Simulation summary

When monoclinic CuBa2Si2O7 is calculated with r2SCAN+U, the energy above the convex hull is 24 meV per atom and the density is 4.66 g/cc.
When AlCuPd2 (Fm-3m) is calculated with r2SCAN meta-GGA, the PDOS(EF) of palladium 4d orbitals per eV per atom of Pd is 0.29, the PDOS(EF) of copper 3d orbitals per eV per atom of Cu is 0.11 and the PDOS(EF) of aluminum 3p orbitals per eV per atom of Al is 0.52.
When CsKRe2O8 (R-3m) is calculated with r2SCAN with spin–orbit coupling, the spin splitting ΔEVB is 0.00 meV, the spin-splitting parameter α of the valence band is 0.00 eV Å, the SOC-induced conduction-band spin splitting is 0.00 meV and the conduction-band spin-splitting coefficient α is 0.00 eV Å.
When Cr2BiYO8 (F222) is calculated with r2SCAN+U shifted to the HSE06 gap, the static index of refraction (electronic only) is 2.47, the high-frequency dielectric constant is 6.12, the refractive index at 589 nm is 2.36, the zero-frequency electronic birefringence Δn(0) is 0.543, the birefringence at 589 nm is 0.104 and the direct optical absorption onset E_onset at 1 μm⁻¹ is 1.70 eV.